r²SCAN run on ScSbO₄ [Cmmm] finished: electron effective mass along a = 0.32 m_e, electron effective mass along [001] = 0.33 m_e, conduction-band effective mass along b = 0.57 m_e
r2SCAN+rVV10 run on FrLi₂P [Pmmn] finished: electron effective mass along [001] = 0.20 m_e, conduction-band effective mass along b = 0.22 m_e, electron effective mass along a = 0.31 m_e
r2SCAN+rVV10 run on C₆H₁₂PON₃ [R3m] finished: in-plane (ab) electron effective mass = 1.2 m_e, electron effective mass along [001] = 0.95 m_e
r²SCAN run on LaGa₂AlS₆ [C2/c] finished: effective electron mass at 2° to the a* axis = 0.56 m_e, conduction-band effective mass along b = 1.5 m_e, electron effective mass along a direction 2° from [001] = 1.6 m_e